* Zr$_{6}$TiC$_{7}$ (space group C2/m, monoclinic), zirconium-site scandium (site 1 of 3), sublattice concentration 1/18: DFT-r2SCAN lattice constant a 5.713 Å, lattice constant b 3.298 Å, lattice constant c 18.89 Å, mean distance from the doped site to its 6 nearest neighbours 2.356 Å, change in volume per atom -0.158 %
* Sr$_{2}$CaPt$_{7}$Al$_{2}$ (space group R-3m, rhombohedral), aluminum-site cadmium, Cd doping level: 12.5%: DFT-r2SCAN lattice constant a 5.595 Å, lattice constant c 25.32 Å, mean distance from the doped site to its 6 nearest neighbours 2.646 Å, change in volume per atom 0.770 %
* Zr3InN (space group Cmcm): DFT-r2SCAN lattice constant a 3.386 Å, lattice constant b 11.92 Å, lattice constant c 9.183 Å
* GeSb$_{3}$Se$_{6}$ (space group P1, triclinic), antimony-site bismuth (site 2 of 3), sublattice concentration 1/9: rVV10 (remark: doubtful: the cells may differ in a second way, such as a distortion that only some of them made, so their differences needn't come from the stated change) lattice constant a 7.289 Å, lattice constant b 7.130 Å, lattice constant c 7.859 Å, mean distance from the doped site to its 3 nearest neighbours 2.897 Å, change in volume per atom -4.105 %
* Sc6PTe3Se2 (space group C2/m), Y substituting for Sc (site 2 of 2), 1 in 18: DFT-r2SCAN lattice constant a 6.904 Å, lattice constant b 11.97 Å, lattice constant c 7.029 Å, mean distance from the doped site to its 6 nearest neighbours 2.910 Å, change in volume per atom 1.074 %
* Ca4ZrPd5, (110) film, about 10 Å thick ({110} on the underlying cubic axes): DFT-PBEsol lattice constant a 4.799 Å, lattice constant b 17.75 Å, mean distance to the nearest neighbour 2.809 Å, height between the outermost atoms 7.742 Å
* CsRbTe (space group P4/nmm, tetragonal), tellurium-site selenium, sublattice concentration 1/8: DFT-r2SCAN lattice constant a 6.142 Å, lattice constant c 8.702 Å, mean distance from the doped site to its 8 nearest neighbours 3.657 Å, change in volume per atom -2.131 %
* In$_{3}$Se$_{4}$ (space group R-3m, rhombohedral), indium-site nickel (3-fold site), sublattice concentration 1/12: r2SCAN+rVV10 lattice constant a 3.969 Å, lattice constant c 37.88 Å, mean distance from the doped site to its 3 nearest neighbours 2.482 Å, change in volume per atom -2.356 %